At the r2SCAN+U+rVV10 level, Cr4Si3F24 (R-3) shows a calculated density of 3.67 g/cm^3 and a ΔE vs. competing phases of 54 meV atom⁻¹. According to r²SCAN, Li₂BaW₂O₈ (P321) has a magnetic moment per atom of 0.00 μ_B/atom. At the HSE06 level, Li₃AlS₃ (C2) shows a calculated Eg of 4.77 eV. According to r²SCAN, BaCrVF₇ (C2) has a calculated density of 4.69 g/cm^3 and a crystal binding energy relative to isolated atoms of 5.09 eV atom⁻¹.